{"formula": "Hg (mercury)", "case": "(101)-cut slab, approximately 12 Å thick", "xc": "PBEsol", "DOS within ~0.2 eV of EF [states/eV per atom]": 0.235}